Simulation summary

compound  space group  case  functional  remark  result
In1 N4 Sc2 Y1  R$\bar{3}$m  uniaxially strained by -3.6% along [0001], zero transverse strain  GGA-PBEsol  -  hole mass (harmonic mean over directions) 0.572 m_e; energy relative to the unstrained cell 19.25 meV/atom; uniaxial stress, positive in tension -13.81 GPa
strontium lanthanum gallate  I4mm  uniaxially strained by +2% along [110], zero transverse strain  GGA-PBEsol  doubtful  hole mass (harmonic mean over directions) 2.377 m_e
bromine(III) fluoride  Cmc2$_1$  -  r2SCAN+rVV10  doubtful: it relaxed to a cell whose proportions differ from the given one's by over 8%  hole mass (harmonic mean over directions) 1.696 m_e
Cd3Be3S5Se  P3m1  +1% uniaxial strain along [0001]  GLLB-SC  -  hole mass (harmonic mean over directions) 0.654 m_e
sodium iodide  Fm$\bar{3}$m  uniaxially strained by -4.5% along [111], zero transverse strain  PBE+D3  -  hole mass (harmonic mean over directions) 0.710 m_e; energy relative to the unstrained cell 6.131 meV/atom; uniaxial stress, positive in tension -1.397 GPa
As4 I1 K1 O6  P6/mmm  ε$_{biax}$ = +1.5% in the (0001) plane  GGA-PBE  -  hole mass (harmonic mean over directions) 1.152 m_e; energy relative to the unstrained cell 4.247 meV/atom; mean in-plane stress, positive in tension 2.348 GPa
O6 Sr2 Ti1 Zr1  P4/mmm  at 5 GPa  DFT-LDA  doubtful  hole mass (harmonic mean over directions) 1.195 m_e
Ba2AlTaO6  P4/mmm  -  DFT-LDA  -  hole mass (harmonic mean over directions) 1.407 m_e
Cd1 Mg1 S3 Zn1  P3m1  -  DFT-LDA  doubtful  hole mass (harmonic mean over directions) 0.632 m_e
ordered Zr$_{0.25}$Hf$_{0.75}$O$_2$  P2/m  -  r2SCAN meta-GGA  -  hole mass (harmonic mean over directions) 2.033 m_e; shear modulus (Hill average) 106.0 GPa; Young's modulus (Hill average) 274.6 GPa; Poisson's ratio (Hill average) 0.295; longitudinal speed of sound in a polycrystal 6.644 km/s
sodalite-type C4A3  -  -3% biaxial (001) strain at constant perpendicular cell length  GGA-PBE  -  hole mass (harmonic mean over directions) 3.972 m_e; mean in-plane stress, positive in tension -6.918 GPa
SiO2  Fddd  -  r2SCAN meta-GGA  -  hole mass (harmonic mean over directions) 2.392 m_e
lead hafnium oxide  Amm2  ε$_{biax}$ = +1.2% in the (100) plane  r2SCAN meta-GGA  -  hole mass (harmonic mean over directions) 0.594 m_e; energy relative to the unstrained cell 3.390 meV/atom; mean in-plane stress, positive in tension 3.311 GPa
C8 Hf1 Si7  P3m1  -  GFN1-xTB (tight binding)  -  hole mass (harmonic mean over directions) 1.651 m_e
rutile-type calcium dibromide  P4$_2$/mnm  -  GGA-PBEsol  -  hole mass (harmonic mean over directions) 1.617 m_e
cubic potassium hexachlorotellurate(IV)  Fm$\bar{3}$m  at 2 GPa  GGA-PBEsol  -  hole mass (harmonic mean over directions) 1.488 m_e